Calculated properties

rev-vdW-DF2 gives substitutional aluminum on the tungsten site in TaWS3Te (P3m1) (1/4 substitution) a substitution energy of 1.42 eV.

PBE gives the (0001) surface of hcp Sc (P63/mmc) (20.3 Å film) an electronic density of states near the Fermi level (within about 0.2 eV) of 2.253 states/eV per atom.

r²SCAN gives a neutral vacancy on the nitrogen sublattice (site 3 of 5) in ordered In0.6Ga0.2Al0.2N (R3m) (30-atom host supercell, chemical potentials taken from the elemental phases) (remark: doubtful: it includes the strain energy of another functional's geometry) an E_form of 4.25 eV.

EAM (force field) gives TaW6 (Fmmm) a G_Hill of 140.4 GPa, a polycrystalline Young's modulus (Hill) of 362.7 GPa, a Poisson's ratio from the Hill-averaged bulk and shear moduli of 0.292, a polycrystalline longitudinal sound velocity of 5.024 km/s, a transverse elastic wave velocity in the polycrystal of 2.724 km/s and a Debye characteristic temperature from elastic data of 358.4 K.

r2SCAN+rVV10 predicts that a neutral vacancy on the carbon sublattice (next to 4 Mo and 2 W) in WMoC (P21212) (24-atom host supercell, chemical potentials taken from the elemental phases) has an E_form of 0.94 eV.

PBEsol predicts that ordered Ta0.5Nb0.5N (100) (Imm2) (8.7 Å thick) has a calculated Eg of 0.00 eV.

PBE gives a neutral native zinc interstitial in ordered ZnS0.5Se0.5 (P-4m2) (32-atom host supercell, chemical potentials taken from the elemental phases) an E_form of 3.09 eV.

PBEsol gives ordered Ge0.75Sn0.25 (10-10) (P-3m1) (H-passivated thin film, t = 7.2 Å) a conduction band minimum below the vacuum level of 3.82 eV.

PBE predicts that MgInGaO4 (Imma) has a conduction-band effective mass of 0.26 mₑ.

PBEsol predicts that a (101) film of MoNi (about 11 Å thick ({111} on the underlying cubic axes), with Pt for the outermost Ni) has an electronic density of states near the Fermi level (within about 0.2 eV) of 1.044 states/eV per atom.

MACE-MPA-0 (machine-learned potential) gives Ca8Bi4SO (Cmmm) a ΔHf of -1.37 eV atom⁻¹.

LDA gives CaSn (010) (Cmcm) (22.9 Å thick) a work function Φ of 2.77 eV.